Simulation summary

1. Ba3Al2Sb4 in No. 62, temperature: 900, doping: 19: r²SCAN's bands with HSE06's correction to the gap (with spin-orbit coupling) calculated bandgap including spin-orbit coupling (negative if the bands overlap) 0.92 eV
2. Hg3In2 in No. 220: GGA-PBEsol E_form 0.06 eV per atom
3. BaSrSiO3(CN2) in No. 161: r²SCAN magnetic moment 0.00 Bohr magnetons per atom
4. InGaTe3Se2 in No. 8, temperature: 300, bands: hse06, carriers: electrons, doping: 19: AMSET without the carriers' screening of phonons (r²SCAN's bands fitted to HSE06's, with spin-orbit coupling) μe (AMSET, 300 K) 65 cm²/(V s), AMSET electron mobility along the second-best axis at 300 K 57 cm²/(V s), relative contribution of polar optical phonons to electron scattering in the pure crystal at 300 K 95 %, Fröhlich scattering rate for electrons in the pristine material at 300 K 78.3 per ps, electron drift mobility μ computed using AMSET at a carrier density of 10¹⁹ cm⁻³ and 300 K 55 cm²/(V s), electrical conductivity at an electron concentration of 10¹⁹ cm⁻³ and 300 K (AMSET) 88 S/cm